DFT results

Q: What does binary-encounter-Bethe (BEB) theory on Hartree-Fock orbitals with an ωB97M-V threshold give for gaseous Sr(OH)2 (name: dihydroxostrontium) (remark: not checked against measurements)?
A: The electron-impact TICS at 70 eV is 7.80 Å², the electron-impact TICS at 100 eV is 7.63 Å², the electron-impact TICS at 200 eV is 6.16 Å², the electron-impact TICS at 500 eV is 3.68 Å² and the electron-impact TICS at 1000 eV is 2.24 Å².

Q: What does binary-encounter-Bethe (BEB) theory on Hartree-Fock orbitals with an ωB97M-V threshold give for gaseous Ga(NCO)2 (name: bis(isocyanato)gallium) (remark: not checked against measurements)?
A: The electron-impact TICS at 70 eV is 10.1 Å², the electron-impact TICS at 100 eV is 10.4 Å², the electron-impact TICS at 200 eV is 9.03 Å², the electron-impact TICS at 500 eV is 5.80 Å² and the electron-impact TICS at 1000 eV is 3.68 Å².

Q: What does binary-encounter-Bethe (BEB) theory on Hartree-Fock orbitals with an ωB97M-V threshold give for gaseous VO2 (name: vanadium dioxide) (remark: not checked against measurements; its ionization threshold is unsure; Hartree-Fock's electronic state may differ from DFT's)?
A: The electron-impact TICS at 70 eV is 5.73 Å², the electron-impact TICS at 100 eV is 5.96 Å², the electron-impact TICS at 200 eV is 5.28 Å², the electron-impact TICS at 500 eV is 3.41 Å² and the electron-impact TICS at 1000 eV is 2.15 Å².

Task: estimate the binary-encounter-Bethe (BEB) theory on Hartree-Fock orbitals with an ωB97M-V threshold result for gaseous PtMe (name: methylplatinum) (remark: not checked against measurements; its ionization threshold is unsure; Hartree-Fock's electronic state may differ from DFT's).
Answer: electron-impact TICS at 70 eV 10.0 Å², electron-impact TICS at 100 eV 9.73 Å², electron-impact TICS at 200 eV 7.77 Å², electron-impact TICS at 500 eV 4.62 Å² and electron-impact TICS at 1000 eV 2.81 Å²

Task: estimate the binary-encounter-Bethe (BEB) theory on Hartree-Fock orbitals with an ωB97M-V threshold result for gaseous MnH(CO)5 (name: pentacarbonylhydridomanganese) (remark: not checked against measurements; its ionization threshold is unsure; Hartree-Fock's electronic state may differ from DFT's).
Answer: electron-impact TICS at 70 eV 15.4 Å², electron-impact TICS at 100 eV 16.0 Å², electron-impact TICS at 200 eV 14.1 Å², electron-impact TICS at 500 eV 9.02 Å² and electron-impact TICS at 1000 eV 5.68 Å²

Q: What does binary-encounter-Bethe (BEB) theory on Hartree-Fock orbitals with an ωB97M-V threshold give for gaseous Ru(OMe)2 (name: dimethoxoruthenium) (remark: not checked against measurements; Hartree-Fock's electronic state may differ from DFT's)?
A: The electron-impact TICS at 70 eV is 13.4 Å², the electron-impact TICS at 100 eV is 13.4 Å², the electron-impact TICS at 200 eV is 11.2 Å², the electron-impact TICS at 500 eV is 6.86 Å² and the electron-impact TICS at 1000 eV is 4.23 Å².

Task: estimate the binary-encounter-Bethe (BEB) theory on Hartree-Fock orbitals with an ωB97M-V threshold result for gaseous GaMe2Br (name: bromodimethylgallium) (remark: not checked against measurements).
Answer: electron-impact TICS at 70 eV 12.8 Å², electron-impact TICS at 100 eV 12.3 Å², electron-impact TICS at 200 eV 9.65 Å², electron-impact TICS at 500 eV 5.73 Å² and electron-impact TICS at 1000 eV 3.53 Å²

Q: What does binary-encounter-Bethe (BEB) theory on Hartree-Fock orbitals with an ωB97M-V threshold give for gaseous GeH3(tBu) (name: (tert-butyl)germane) (remark: not checked against measurements)?
A: The electron-impact TICS at 70 eV is 15.1 Å², the electron-impact TICS at 100 eV is 14.5 Å², the electron-impact TICS at 200 eV is 11.2 Å², the electron-impact TICS at 500 eV is 6.45 Å² and the electron-impact TICS at 1000 eV is 3.88 Å².

Task: estimate the binary-encounter-Bethe (BEB) theory on Hartree-Fock orbitals with an ωB97M-V threshold result for gaseous ZnH(OiPr) (name: hydrido(isopropoxo)zinc) (remark: not checked against measurements).
Answer: electron-impact TICS at 70 eV 12.8 Å², electron-impact TICS at 100 eV 12.7 Å², electron-impact TICS at 200 eV 10.6 Å², electron-impact TICS at 500 eV 6.58 Å² and electron-impact TICS at 1000 eV 4.13 Å²

Task: estimate the binary-encounter-Bethe (BEB) theory on Hartree-Fock orbitals with an ωB97M-V threshold result for gaseous SiCl(NHMe) (name: chloro(methylamido)silicon) (remark: not checked against measurements).
Answer: electron-impact TICS at 70 eV 11.3 Å², electron-impact TICS at 100 eV 10.9 Å², electron-impact TICS at 200 eV 8.40 Å², electron-impact TICS at 500 eV 4.83 Å² and electron-impact TICS at 1000 eV 2.90 Å²

Q: What does binary-encounter-Bethe (BEB) theory on Hartree-Fock orbitals with an ωB97M-V threshold give for gaseous Pt(C2H4)(CO)2 (name: dicarbonyl(ethylene)platinum) (remark: not checked against measurements; Hartree-Fock's electronic state may differ from DFT's)?
A: The electron-impact TICS at 70 eV is 15.7 Å², the electron-impact TICS at 100 eV is 15.7 Å², the electron-impact TICS at 200 eV is 13.0 Å², the electron-impact TICS at 500 eV is 7.95 Å² and the electron-impact TICS at 1000 eV is 4.89 Å².

Task: estimate the binary-encounter-Bethe (BEB) theory on Hartree-Fock orbitals with an ωB97M-V threshold result for gaseous FeMe2 (name: dimethyliron) (remark: not checked against measurements; Hartree-Fock's electronic state may differ from DFT's).
Answer: electron-impact TICS at 70 eV 9.70 Å², electron-impact TICS at 100 eV 9.45 Å², electron-impact TICS at 200 eV 7.64 Å², electron-impact TICS at 500 eV 4.64 Å² and electron-impact TICS at 1000 eV 2.87 Å²

Q: What does binary-encounter-Bethe (BEB) theory on Hartree-Fock orbitals with an ωB97M-V threshold give for gaseous P(tBu)Cl2 (name: (tert-butyl)dichlorophosphine) (remark: not checked against measurements)?
A: The electron-impact TICS at 70 eV is 19.5 Å², the electron-impact TICS at 100 eV is 18.8 Å², the electron-impact TICS at 200 eV is 14.7 Å², the electron-impact TICS at 500 eV is 8.50 Å² and the electron-impact TICS at 1000 eV is 5.11 Å².

Q: What does binary-encounter-Bethe (BEB) theory on Hartree-Fock orbitals with an ωB97M-V threshold give for gaseous WCl5(PMe3) (name: pentachloro(trimethylphosphine)tungsten) (remark: not checked against measurements; its ionization threshold is unsure; Hartree-Fock's electronic state may differ from DFT's)?
A: The electron-impact TICS at 70 eV is 30.6 Å², the electron-impact TICS at 100 eV is 29.6 Å², the electron-impact TICS at 200 eV is 23.1 Å², the electron-impact TICS at 500 eV is 13.4 Å² and the electron-impact TICS at 1000 eV is 8.07 Å².

Task: estimate the binary-encounter-Bethe (BEB) theory on Hartree-Fock orbitals with an ωB97M-V threshold result for gaseous Mo(NtBu)2Cl2 (name: bis(tert-butylimido)dichloromolybdenum) (remark: not checked against measurements; Hartree-Fock's electronic state may differ from DFT's).
Answer: electron-impact TICS at 70 eV 33.6 Å², electron-impact TICS at 100 eV 32.9 Å², electron-impact TICS at 200 eV 26.3 Å², electron-impact TICS at 500 eV 15.5 Å² and electron-impact TICS at 1000 eV 9.42 Å²

Q: What does binary-encounter-Bethe (BEB) theory on Hartree-Fock orbitals with an ωB97M-V threshold give for gaseous SiH(vinyl) (name: hydrido(vinyl)silicon) (remark: not checked against measurements)?
A: The electron-impact TICS at 70 eV is 9.05 Å², the electron-impact TICS at 100 eV is 8.47 Å², the electron-impact TICS at 200 eV is 6.37 Å², the electron-impact TICS at 500 eV is 3.59 Å² and the electron-impact TICS at 1000 eV is 2.14 Å².

Task: estimate the binary-encounter-Bethe (BEB) theory on Hartree-Fock orbitals with an ωB97M-V threshold result for gaseous Al(OH)2 (name: dihydroxoaluminium) (remark: not checked against measurements).
Answer: electron-impact TICS at 70 eV 6.29 Å², electron-impact TICS at 100 eV 6.22 Å², electron-impact TICS at 200 eV 5.10 Å², electron-impact TICS at 500 eV 3.08 Å² and electron-impact TICS at 1000 eV 1.89 Å²

Task: estimate the binary-encounter-Bethe (BEB) theory on Hartree-Fock orbitals with an ωB97M-V threshold result for gaseous GaMeF (name: fluoro(methyl)gallium) (remark: not checked against measurements).
Answer: electron-impact TICS at 70 eV 6.57 Å², electron-impact TICS at 100 eV 6.64 Å², electron-impact TICS at 200 eV 5.67 Å², electron-impact TICS at 500 eV 3.65 Å² and electron-impact TICS at 1000 eV 2.33 Å²

Q: What does binary-encounter-Bethe (BEB) theory on Hartree-Fock orbitals with an ωB97M-V threshold give for gaseous SnS2 (name: tin disulfide) (remark: not checked against measurements)?
A: The electron-impact TICS at 70 eV is 11.2 Å², the electron-impact TICS at 100 eV is 10.3 Å², the electron-impact TICS at 200 eV is 7.46 Å², the electron-impact TICS at 500 eV is 4.08 Å² and the electron-impact TICS at 1000 eV is 2.40 Å².

Q: What does binary-encounter-Bethe (BEB) theory on Hartree-Fock orbitals with an ωB97M-V threshold give for gaseous Mo(CO)5 (name: pentacarbonylmolybdenum) (remark: not checked against measurements; its ionization threshold is unsure; Hartree-Fock's electronic state may differ from DFT's)?
A: The electron-impact TICS at 70 eV is 18.0 Å², the electron-impact TICS at 100 eV is 18.2 Å², the electron-impact TICS at 200 eV is 15.4 Å², the electron-impact TICS at 500 eV is 9.56 Å² and the electron-impact TICS at 1000 eV is 5.93 Å².

Task: estimate the binary-encounter-Bethe (BEB) theory on Hartree-Fock orbitals with an ωB97M-V threshold result for gaseous MoCl4(OEt) (name: tetrachloro(ethoxo)molybdenum) (remark: not checked against measurements; its ionization threshold is unsure; Hartree-Fock's electronic state may differ from DFT's).
Answer: electron-impact TICS at 70 eV 22.0 Å², electron-impact TICS at 100 eV 21.5 Å², electron-impact TICS at 200 eV 17.2 Å², electron-impact TICS at 500 eV 10.1 Å² and electron-impact TICS at 1000 eV 6.14 Å²

Task: estimate the binary-encounter-Bethe (BEB) theory on Hartree-Fock orbitals with an ωB97M-V threshold result for gaseous SiCpCl3 (name: trichloro(cyclopentadienyl)silane) (remark: not checked against measurements).
Answer: electron-impact TICS at 70 eV 21.7 Å², electron-impact TICS at 100 eV 21.0 Å², electron-impact TICS at 200 eV 16.5 Å², electron-impact TICS at 500 eV 9.55 Å² and electron-impact TICS at 1000 eV 5.76 Å²

Task: estimate the binary-encounter-Bethe (BEB) theory on Hartree-Fock orbitals with an ωB97M-V threshold result for gaseous SbBr3 (name: antimony tribromide) (remark: not checked against measurements).
Answer: electron-impact TICS at 70 eV 15.6 Å², electron-impact TICS at 100 eV 14.5 Å², electron-impact TICS at 200 eV 10.7 Å², electron-impact TICS at 500 eV 5.94 Å² and electron-impact TICS at 1000 eV 3.51 Å²

Q: What does binary-encounter-Bethe (BEB) theory on Hartree-Fock orbitals with an ωB97M-V threshold give for gaseous PCl2 (name: phosphorus dichloride) (remark: not checked against measurements)?
A: The electron-impact TICS at 70 eV is 9.44 Å², the electron-impact TICS at 100 eV is 8.97 Å², the electron-impact TICS at 200 eV is 6.85 Å², the electron-impact TICS at 500 eV is 3.88 Å² and the electron-impact TICS at 1000 eV is 2.32 Å².